DFT results

Task: estimate the GGA-PBEsol result for ordered In₁.₅Al₀.₅O₃ [Cm, No. 8].
Answer: ΔEf -1.90 eV per atom

Q: What does SevenNet-0 (machine-learned potential) give for ordered PbS₀.₅Te₀.₅ [C2/m, No. 12] (C2/m-ordered)?
A: The ΔEf is -0.47 eV per atom.

Task: estimate the GGA-PBEsol result for Al₈BC₅ [R-3m, No. 166].
Answer: ΔEf -0.06 eV per atom

Task: estimate the DFT-LDA result for TaSi₂C₃ [P3m1, No. 156] (remark: doubtful: it includes the strain energy of another functional's geometry).
Answer: ΔEf -0.01 eV per atom

Q: What does PET-MAD-S 1.6 (machine-learned potential) give for ordered Cs₀.₆Na₀.₄Br [I4/mmm, No. 139]?
A: The ΔEf is -1.92 eV per atom.

Q: What does MACE-MPA-0 (machine-learned potential) give for Sn₂Pd₃Co₃ [R3m, No. 160]?
A: The ΔEf is -0.09 eV per atom.

Q: What does DFT-LDA give for TaSiC₂ [P3m1, No. 156] (remark: doubtful: it includes the strain energy of another functional's geometry)?
A: The ΔEf is 0.02 eV per atom.

Task: estimate the GGA-PBEsol result for SiGe₂P₄ [P2₁/m, No. 11].
Answer: ΔEf 0.19 eV per atom

Q: What does SCAN give for SnSi3C2Ge2 [Amm2] (remark: doubtful: it includes the strain energy of another functional's geometry)?
A: The ΔEf is 0.42 eV per atom.

Task: estimate the SevenNet-l3i5 (machine-learned potential) result for V2MnFe [P4/mmm].
Answer: ΔEf -0.28 eV per atom

Task: estimate the GGA-PBEsol result for RbHSO4 [P21/c].
Answer: ΔEf -1.67 eV per atom
Experimentally, it has a formation enthalpy of -1145 kJ/mol (298 K).

Task: estimate the GGA-PBE result for ordered W₀.₃₇₅Mo₀.₆₂₅N [P-3m1, No. 164] (remark: doubtful: the cells may differ in a second way, such as a distortion that only some of them made, so their differences needn't come from the stated change).
Answer: ΔEf -0.34 eV per atom